Simulation summary

[HSE06-D3(BJ)//r2SCAN+rVV10] Si(100)-(2×1), with one H on each dimer atom, reaction Si-H* + PO(OMe)3 → Si-PO(OMe)2* + MeOH (ligand exchange on a hydrogen-ended surface), 1.18 nm² cell (remark: not checked against measurements): E(TS) − E(adsorbed reactants) = 2.77 eV, barrier height measured from the separated reactants = 2.18 eV, activation barrier for the reverse reaction, starting from the adsorbed products = 2.29 eV, overall Ea (max. rise from any state to a later state, incl. desorption) = 2.77 eV
[r2SCAN] Ge-I, indium substitutional next to a silicon substitutional, expt. lattice, Q = -1: Ge Bader charge (mean of 3 atoms, 3.0 Å from defect centre) = -0.11 e, Ge Bader charge (mean of 3 atoms, 3.2 Å from defect centre) = -0.12 e, Ge Bader charge (mean of 5 atoms, 4.1 Å from defect centre) = 0.00 e, Ge Bader charge (mean of 2 atoms, 4.2 Å from defect centre) = 0.00 e, Ge Bader charge (mean of 3 atoms, 5.0 Å from defect centre) = 0.00 e
[r2SCAN] amorphous In-Ga-Zn oxide (In:Ga:Zn = 2:3:1), Zn atom (bonded to 4 O; 2.67 Å from the defect) at interstitial H (charge +1; as a hydroxyl; nearest metals Ga at 2.5 Å, In at 2.6 Å, Zn at 2.7 Å, In at 2.8 Å and Ga at 2.8 Å) (remark: not checked against measurements; a learned potential made the glass; without the cell's charged background, about 0.2 eV higher per unit of positive charge; with the core hole its sign may differ): Zn 1s BE shift (initial state only) vs. mean Zn BE of the defect-free film = 0.51 eV, initial-state Zn 1s core-level binding energy shift relative to the same atom in the defect-free structure = 0.30 eV
[r2SCAN on HSE06 geometries] monoclinic ZrO2, oxygen-site carbon next to oxygen-site carbon, charge +1, spin 1/2, on the O site with 3 Zr at a mean 2.09 Å and the O site with 3 Zr at a mean 2.09 Å, about C1 symmetry, nucleus: Zr with 6 O at 2.06 to 2.22 Å and 1 C at 2.38 Å, 2.38 Å from the atom with the most spin (remark: not checked against measurements): quadrupolar coupling constant of ⁹¹Zr = -47.7 MHz
[rev-vdW-DF2] pristine ZrN(100), ordered monolayer of the amine C4H11N (R-NH2 → RNH2*, R = butyl), molecular coverage 3.82 nm⁻², 2 per periodic cell (remark: this kind of calculation missed its lab check; such changes were mostly too negative; its size may be too small, as electrons can leak through the layer): work function change upon coating = -0.96 eV
[r2SCAN+rVV10] clean bixbyite In2O3(111) surface, surface O atom (bonded to H and 3 In; 0.1 Å above the adsorbate-free surface's top heavy atom) beside reacted HCOOH (split into CHO2 (on In) and H (on O)), adsorption density 0.56 nm⁻² (remark: other products may be lower): d_O-H = 0.96 angstrom, smallest bonded O–In distance = 2.26 angstrom, longest O-In bond distance = 2.33 angstrom
[RPBE-D3//r2SCAN+rVV10] InMe3 adsorbed on AlN(10-10), with one OH on each top Al and one H on each top N, 1.08 intact molecules per nm² (remark: not checked against measurements; the surface is metastable, as it has a lower form): Ead (negative values indicate attraction to the surface) = -0.72 eV
[r2SCAN] a-Ga-Zn-O (cation ratio Ga:Zn = 1:1), Zn atom (bonded to 3 O; to 4 O without the defect; 3.03 Å from the defect) at an O vacancy holding one H (charge -1; as H on metal; the missing O was bonded to 2 Ga and 1 Zn; nearest metals Zn at 1.7 Å, Ga at 1.9 Å, Zn at 2.5 Å, Zn at 3.0 Å and Ga at 3.1 Å) (remark: not checked against measurements; a learned potential made the glass; metals trap two of the electrons; includes a lasting rearrangement of the glass; without the cell's charged background, about 0.2 eV higher per unit of positive charge; with the core hole its sign may differ): Zn 1s BE shift (initial state only) vs. mean Zn BE of the defect-free film = 0.61 eV, initial-state Zn 1s core-level binding energy shift relative to the same atom in the defect-free structure = 0.36 eV
[r2SCAN] GaAl3P4 (P-43m), gallium-site barium, alloy with ordered site occupancies (remark: the spin is unsure): number of unpaired electrons (q = 0) = 1, number of unpaired electrons (q = -1) = 0.0, Ba local moment for q = 0 (PAW sphere) = 0.04 μ_B
[HSE06] Y,Cl-codoped t-ZrO2 (P42/nmc) with 3.12% Y on the cation sublattice and 1.56% Cl on the anion sublattice, σ = 0, single SQS configuration, Zr31YO63Cl (remark: not checked against measurements; the tetragonal cell is distorted, and is tetragonal only on average): shortest axis of the pseudocubic unit cell = 5.120 angstrom, median of the three pseudocubic lattice parameters = 5.132 angstrom, longest pseudocubic axis = 5.279 angstrom
[optB86b-vdW on r2SCAN geometries] WSi2 (I4/mmm), Re_i diffusion (remark: not checked against measurements; may not be converged with the cell's size): transition-state solution energy of Re, highest saddle, vs. elemental bulk Re = 9.06 eV
[rev-vdW-DF2] α-Al2O3(0001) (hydroxylated, bridging OH: 15.3 nm⁻²), band of the Al-O stretch of O bonded to two Al and Hf (mixed with the Hf-O stretch of O bonded to two Al and Hf; one mode per cell) at the reacting site before the step O-H* + O-Hf(OH)3* → (O)2Hf(OH)2* + H2O (earlier: HfCl4 binds at O-H and loses Cl as HCl, then H2O replaces the grafted group's Cl with OH, releasing HCl (three times)), cell area 1.4 nm² (remark: such values missed their lab check in r2SCAN+rVV10): harmonic vibrational frequency = 762 cm⁻¹
[transition-state theory on PBEsol with r2SCAN+rVV10's prefactor] lone Y ad-atom on Au(100) (remark: the same calculation in r2SCAN+rVV10 missed its lab check on barriers; the adatom is metastable, as it's lower once it enters or rearranges the surface; the prefactor is assumed, and may be tenfold off): surface exchange rate per path for the adatom at 25 °C = 4.5e+09 s⁻¹, surface exchange rate per path for the adatom at 100 °C = 1.6e+10 s⁻¹, surface exchange rate per path for the adatom at 250 °C = 6.9e+10 s⁻¹
[transition-state theory on r2SCAN+rVV10] α-cristobalite SiO2(101) with 4.9 single silanols per nm², etch step (*O)SiF3 + HF(g) + NH3(g) → *OH + NH3(g) + SiF4(g) (HF breaking the last Si-O back bond, with NH3 as the proton's relay; once the site has reacted with 2 HF), 1.63 nm² cell (remark: this method missed its lab check on barriers; a higher saddle may lie on the way; a lower path may exist; the products lie above the transition state): log10 of the kinetic constant in s⁻¹ for the adsorbed molecule passing over the barrier at 25 °C = -1.7, log10 of the kinetic constant in s⁻¹ for the adsorbed molecule passing over the barrier at 250 °C = 4.7, log10 of the kinetic constant in s⁻¹ for the adsorbed molecule passing over the barrier at 600 °C = 8.1
[HSE06] wurtzite ZnO, oxygen-site tellurium, spin magnetic moments of 1 and 0 μB in charge states +1 and 0, respectively (remark: such barriers missed their lab check, and real ones can be far lower): height of the crossing point above the initial-state minimum in the configuration coordinate diagram, electron capture at q = +1 = 0.44 eV, Marcus barrier for conduction-band electron capture by the +1 charge state = 0.46 eV, Marcus hole-capture barrier, q = 0 = 0.03 eV
[HSE06] (V_O + H) near the interface of GaN(0001) with overlying Al2O3, GaN(000-1)/a-Al2O3, N face, interface 2, distance 1.1 Å into a-Al2O3 (remark: one site in one model; the defect moves or rebonds away from this site; the passivant doesn't stay bonded at the defect; includes a wider rearrangement of the stack; its depth differs with its charge; not checked against measurements): Eb (>0 bound) vs. interstitial H at 5.1 Å in a-Al2O3, EF = E_CBM(GaN) = 0.08 eV
[HSE06 on r2SCAN geometries] a-In-Ga-O (cation ratio In:Ga = 3:1), O atom (bonded to 1 In and 3 Ga; 3.38 Å from the defect) at an O vacancy (charge +2; the missing O was bonded to 3 In and 1 Ga; nearest metals In at 2.0 Å, In at 2.0 Å, Ga at 2.2 Å, In at 2.6 Å and Ga at 3.7 Å) (remark: such values missed their lab check; a learned potential made the glass): electric quadrupole coupling constant C_Q of the O-17 nucleus = 3.05 MHz
[HSE06 ΔSCF on r2SCAN+rVV10 geometries] clean InP(110) surface, Si atom (in Cl5Si2; bonded to 3 Cl and Si) of reacted Si2Cl6 (split into Cl5Si2 (on P) and Cl (on In)), adsorption density 0.68 nm⁻² (remark: not checked against measurements; other products may be lower): ΔBE(Si 2p3/2) vs. Si bonded to 3 Cl and Si in Si2Cl6(g) = -1.29 eV
[r2SCAN+rVV10] one-third dissociated H2S monolayer on zinc-blende ZnS(110) (one molecule per surface Zn, fragments SH and H), band of the Mo-S stretch of S bonded to Mo and Zn (one mode per cell) at the reacting site after the step S-H* + MoO2Cl2 → S-MoO2Cl* + HCl, cell area 1.2 nm² (remark: the product may have lower forms): ⟨d⟩ of the stretching bonds = 2.251 angstrom, Cartesian harmonic force constant k coupling the two atoms along their bond = 15.9 eV/Å²
[r2SCAN] excess argon atom in a-Ta2N, in one cell, at the highest saddle of the easiest endless path, with nearby atoms Ta 2.42, Ta 2.44, Ta 2.51, N 2.58, N 2.59, N 2.61, Ta 2.72, Ta 3.01, Ta 3.01 Å away, without zero-point energy (remark: not checked against measurements; for H in metallic glasses such barriers are mostly above the measured ones; a learned potential made the glass): activation energy of permeability per atom relative to Ar gas = 9.01 eV
[ωB97M-V/SMD//B3LYP-D4] In(OH)2(H2O)–AsH2 + H3O⁺(aq) (In–As acid hydrolysis, InAs cluster model), no further explicit waters, etchant at 1 mol/L, hydrolysis (remark: this method missed its lab check; includes the metal's uptake of water; the metal may hold too few waters; with so few waters the separated reactants lie too high, so the etchant seems too reactive): electronic energy ΔE of the prereaction complex referenced to the free reactants = -133.3 kJ mol⁻¹, electronic energy of the first transition state relative to the separated reactants (2 H transfers) = -6.3 kJ/mol, electronic energy of the intermediate relative to the separated reactants (with the bond whole and no new group other than water on the metal) = -78.5 kJ/mol, electronic energy of the second transition state (In–As bond breaking) with respect to the isolated reactants = -38.7 kJ mol⁻¹, ΔE_elec of the product complex vs. separated reactants = -40.5 kJ mol⁻¹
[r2SCAN] cubic CaF2, calcium-site lanthanum next to a fluorine interstitial, energetically preferred configuration in each charge state (remark: not checked against measurements): donor level (+/0) above Ev = 0.27 eV, pressure dependence of the (+1/0) level above EV, d(ET − EV)/dP = -11 meV/GPa, pressure dependence of the (+1/0) level depth below EC, d(EC − ET)/dP = 78 meV/GPa
[rev-vdW-DF2 with HSE06 band edges] GaAlSb2 (P-4m2), antimony-site tellurium, ordered alloy, chemical potentials referenced to the elemental phases (remark: not checked against measurements): E_form (EF at midgap) = -0.10 eV, q minimizing the formation energy E_f(q) at EF = Eg/2 above the VBM = 1 e
[r2SCAN ΔSCF on r2SCAN+rVV10 geometries] Ir(111)-(2×2) with 0.25 ML of O in fcc sites, N atom (bonded to 2 C and Al; one of 3 alike) of intact adsorbed Al(NMe2)3, adsorption density 0.98 nm⁻² (remark: its lab check passed, but had no case like this): N 1s binding energy (referenced to the Fermi level, calibrated to one measured line) = 397.69 eV
[r2SCAN+rVV10] trisilylamine adsorbed on bare β-Si3N4(0001), coverage 0.67 per nm², reacted: split into Si3NH6 (on N and Si) and 3 × H (on Si), 3 Si-H bonds opened (remark: not checked against measurements; the surface is metastable, as it has a lower form; other products may be lower): reactive chemisorption energy, gas-phase reference (negative = exothermic) = -8.39 eV
[LAK ΔSCF on r2SCAN geometries] amorphous In-Zn oxide (In:Zn = 1:3), O atom (neighbours Zn at 1.97 Å (which has 4 O), Zn at 2.00 Å (4 O), Zn at 2.03 Å (4 O), Zn at 2.15 Å (4 O); 2.53 Å from the defect) at an O vacancy (charge +2; the missing O was bonded to 4 Zn; nearest metals Zn at 2.2 Å, Zn at 2.4 Å, Zn at 2.5 Å, Zn at 2.8 Å and Zn at 3.5 Å) (remark: not checked against measurements; a learned potential made the glass; without the cell's charged background, about 0.2 eV higher per unit of positive charge): ΔBE(O 1s) relative to the O mean in the defect-free film = 0.60 eV
[r2SCAN] amorphous InGaZnO4 of low density (4.75 g/cm³), Ga atom (bonded to 4 O; to 5 O without the defect; 3.23 Å from the defect) at two interstitial H from a split H2 (charge 0; as one H on metal and a hydroxyl; the metals nearest to either H are Zn at 1.6 Å, Ga at 2.5 Å, Zn at 2.5 Å, Ga at 3.2 Å and In at 3.7 Å) (remark: such values missed their lab check; a learned potential made the glass): ⁷¹Ga quadrupolar coupling constant C_Q = -27.4 MHz, η (EFG) = 0.42
[PBEsol] antipolar Pbca phase of Hf0.5Zr0.5O2 with 12.5% Ce substitution on the cation sublattice, εxx = εyy = 0% referred to the polar phase's (001) plane, this phase's own lowest-energy orientation, one SQS realization, Hf14Zr14Ce4O64 (remark: not checked against measurements): shortest axis of the pseudocubic unit cell = 5.071 angstrom, median of the three pseudocubic lattice parameters = 5.087 angstrom, longest pseudocubic axis = 5.277 angstrom
[HSE06 on r2SCAN geometries] a-In-Zn-O (cation ratio In:Zn = 1:2), O atom (bonded to 4 Zn; 2.98 Å from the defect) at an O vacancy (charge +2; the missing O was bonded to 4 Zn; nearest metals Zn at 2.0 Å, Zn at 2.4 Å, Zn at 2.8 Å, Zn at 2.8 Å and Zn at 3.1 Å) (remark: such values missed their lab check; a learned potential made the glass; includes a lasting rearrangement of the glass): electric quadrupole coupling constant C_Q of the O-17 nucleus = 1.97 MHz
[r2SCAN molecular dynamics] fluorinated MgO(111), with 13.1 bridging F per nm², recoil ejection of Mg from the surface, outward kick perpendicular to the surface on the Mg atom (3 Mg-O plus 3 Mg-F surface bonds, 0.96 Å below the top atom), 0.91 nm² supercell at 0 K, one trajectory after 16.58 eV recoil: potential energy change ΔV at 37.94 fs along the trajectory = 9.74 eV, potential energy change ΔV at 45.22 fs along the trajectory = 10.72 eV, potential energy change ΔV at 55.34 fs along the trajectory = 11.59 eV, potential energy change ΔV at 66.87 fs along the trajectory = 11.80 eV, potential energy change ΔV at 77.29 fs along the trajectory = 12.09 eV
[BEEF-vdW on rev-vdW-DF2 geometries] bare Ag(111) substrate, ordered monolayer of the carboxylic acid C12H24O2 (R-COOH → RCOO* + ½ H2, R = undecyl), molecular coverage 5.56 nm⁻², 2 per periodic cell (remark: this kind of calculation missed its lab check; such changes were mostly too negative): work function change upon coating = 0.00 eV
[rev-vdW-DF2] surface step Pt(CH3)2(CO)2* + O* → Pt(CH2)(CH3)(CO)2* + OH* on the (111) face of platinum (remark: this method puts whole depositions too far uphill; a bond is so stretched that an adsorbate may be little more than its pieces; a ligand is bound by another atom than usual): surface reaction energy ΔE, each adsorbate in its own cell = -0.28 eV